Within HSE06 hybrid DFT, boron at an interstitial site in silicon (Si) (ground-state configuration along the migration path) (remark: the same calculation in r2SCAN missed its lab check) is found to have a V_rel (q = -1, E_F = VBM) of 1.1 Å^3 and a defect relaxation volume in charge state -1 at E_F = E_CBM of 3.9 Å^3.
Within r2SCAN meta-GGA, a silicon-on-hafnium substitution in hafnium oxide (HfO₂) [Pca2₁, orthorhombic] (lowest-energy structure taken separately for each charge) (remark: not checked against measurements) is found to have a V_rel (q = +1, E_F = VBM) of -2.4 Å^3 and a defect relaxation volume in charge state +1 at E_F = E_CBM of -0.7 Å^3.
Within HSE06 hybrid DFT, the carbon vacancy complexed with an oxygen-on-carbon substitution in beta-silicon carbide (lowest-energy structure taken separately for each charge) (remark: not checked against measurements) is found to have a V_rel (q = +2, E_F = VBM) of -2.0 Å^3, a defect relaxation volume in charge state +2 at E_F = E_CBM of -2.8 Å^3, a min. slope of formation energy vs. (001) biaxial tensile strain across orientational variants of the defect, q = +2, E_F = VBM of 16 meV/%, a biaxial strain coefficient of the defect formation energy ((001) plane, tensile positive), highest value over all orientations, charge state +2, Fermi energy at the valence-band edge of 82 meV/%, a dE_f/dε for uniaxial stress ∥ [110] (ε > 0 in tension, q = +2, E_F = E_VBM, min. over orientations) of -130 meV/% and a formation energy change per unit tensile strain under [110] uniaxial stress, highest value over orientations, q = +2, E_F at the valence band maximum of 147 meV/%.